Computed values

| Formula | Space group | System | Functional | Remark | Result |
|---|---|---|---|---|---|
| Cr–Cr pair (neutral atoms, isolated) | - | lowest electronic state found, classical scattering by the repulsive part of the potential, by centre-of-mass energy | scalar-relativistic r²SCAN | not checked against measurements | momentum-transfer cross section (at 100 eV) 2.74 Å²; momentum-transfer cross section (at 300 eV) 1.75 Å²; momentum-transfer cross section (at 1000 eV) 0.987 Å²; momentum-transfer cross section (at 3000 eV) 0.499 Å² |
| ZnEt2 adsorbed on bare monoclinic HfO2(-111) | - | coverage 0.76 per nm², intact | r²SCAN+rVV10 | not checked against measurements | adsorption energy (negative if bound) -1.64 eV |
| amorphous ternary oxide containing indium and zinc in a mole ratio of 1 to 3 | - | Zn atom (with a share of the trapped electrons; neighbours O at 1.95, 1.97 and 2.10 Å; nearest metal Zn at 2.37 Å; 2.16 Å from the defect) at interstitial H (charge -1; as a hydroxyl; nearest metals Zn at 2.0 Å, Zn at 2.2 Å, Zn at 2.6 Å, In at 2.6 Å and Zn at 2.7 Å) | r²SCAN | not checked against measurements; a learned potential made the glass; it may ionize in a larger cell; metals trap two of the electrons, and in HSE06 such forms are almost never as stable as charge +1; without the cell's charged background, about 0.2 eV higher per unit of positive charge; with the core hole its sign may differ | initial-state Zn 1s binding-energy shift (relative to its element's mean in the defect-free film) 0.40 eV; initial-state Zn 1s binding-energy shift (relative to the same atom without the defect) 0.12 eV |
| amorphous Al₂O₃ capacitor with TiN(001) electrodes and 5.2 excess O atoms per nm² | - | O atom (bonded to 3 Al at 1.78 to 1.82 Å; 2.7 Å from the defect's centre; 3.8 Å into the amorphous Al2O3 from the electrode's outer plane) at an O vacancy (3.9 Å into the amorphous Al2O3 from the electrode's outer plane) in a stack | r²SCAN ΔSCF | atoms' shifts narrowly missed their lab check; one small model of the interface; the stack has a lower, rebuilt form; the shift's zero is unsure by a few tenths of an eV | core-level O 1s binding-energy shift (relative to the mean line 3 to 5.5 Å from the metal in the amorphous Al2O3 without the defect) 1.03 eV |
| Co | P63/mmc | cleavage through a sheet of V on Co sites in the (0001) plane, 4.78 V per nm² or 1 per 4 primitive cells of the plane, neutral cell, cut between atomic planes 1.98 Å apart | PBEsol | - | rigid separation energy (at a rigid opening of 0.25 Å) 0.425 J/m²; rigid separation energy (at a rigid opening of 0.45 Å) 1.085 J/m²; rigid separation energy (at a rigid opening of 0.55 Å) 1.450 J/m²; rigid separation energy (at a rigid opening of 0.65 Å) 1.815 J/m²; rigid separation energy (at a rigid opening of 0.9 Å) 2.670 J/m²; rigid separation energy (at a rigid opening of 1.4 Å) 3.946 J/m² |
| N replacing O in the W(110)/m-HfO₂(010)/W(110) MIM stack | - | 1.5 Å from the electrode's outer plane at interface 1, at a site bonded to 1 Hf + 2 W, 9.4×10¹³ per cm² | LAK | one site in one model; the defect moves or rebonds away from this site | number of Bader electrons that the electrode gains from the defect -0.41; Bader charge of the N atom -1.76 e |
| Si0.5Ge0.5(100)-(2×1), with one H on each dimer atom | - | C atom (in CH3In; bonded to 3 H and In) of reacted InMe3 (split into CH3In (on Ge) and 2 × CH3 (on Si)), coverage 0.82 per nm² | PBEsol ΔSCF on r²SCAN+rVV10 geometries | its lab check passed, but had no case like this; one random arrangement of the alloy; other products may be lower | core-level C 1s binding energy (from the vacuum level of the adsorbate-free surface, calibrated to one measured line) 288.38 eV |
| bare Cu(111) | - | reaction [C2H3O2]* + AlMe3 → Me* + [C2H3O2]AlMe2* (AlMe3 = trimethylaluminium) at a full inhibitor layer of acetic acid (bound by AcOH → C2H3O2* + ½ H2; 6.7 per nm²), less one molecule per cell,, 1.48 nm² cell | r²SCAN+rVV10 | - | reacting Al-O distance at the transition state 2.59 Å; reacting Al-C distance at the transition state 2.50 Å; reacting C-Cu distance at the transition state 2.03 Å |
| e + Mn(OH) → Mn+ + OH- + e (ion-pair production, gas phase) | - | - | ωB97M-V//ωB97X-D3(BJ) | not checked against measurements | thermochemical threshold energy at 0 K 8.96 eV |
| perovskite-phase BaTiO₃ | - | (001) film at 0% biaxial strain, space group R3m, pseudocubic axes a ≤ b | PBEsol | the same calculation in r2SCAN+rVV10 missed its lab check; the cell is polar, so this may be a frozen ferroelectric's response; r2SCAN+rVV10 missed a lab check of how strain shifts anatase's soft mode | soft-mode frequency along a 163 cm-1; soft-mode frequency along b 163 cm-1; soft-mode frequency along c 165 cm-1; soft-mode share of the ionic permittivity along a 0.20; soft-mode share of the ionic permittivity along b 0.20; soft-mode share of the ionic permittivity along c 0.27 |
| splitting of chemisorbed WF₂ into adsorbed WF and a fluorine adatom on Si-terminated WSi₂(112) with the tetragonal structure | - | - | r²SCAN+rVV10//rev-vdW-DF2 | this method puts whole depositions too far uphill | reaction energy (each species adsorbed separately) -1.45 eV |
| Si–Ge bond scission in aqueous SiH₂(GeH₃)-GeH₃, a molecular model of SiGe, by H2O with the aid of NH₃ | - | 3 further explicit waters, etchant at 1 mol/L, direct path with no adduct | LC-ωPBE-D3(BJ)/SMD//B3LYP-D4 | this method missed its lab check | Gibbs energy of the reactant complex relative to the separated reactants (25 °C) 26.8 kJ/mol; Gibbs energy of the first transition state relative to the separated reactants (Si-O forms, Si-Ge breaks and H transfer, 25 °C) 80.8 kJ/mol; Gibbs energy of the intermediate relative to the separated reactants (with the bond broken and a new group on the center, 25 °C) 63.5 kJ/mol; Gibbs energy of the second transition state relative to the separated reactants (H transfer, 25 °C) 67.9 kJ/mol; Gibbs energy of the product complex relative to the separated reactants (25 °C) -26.6 kJ/mol |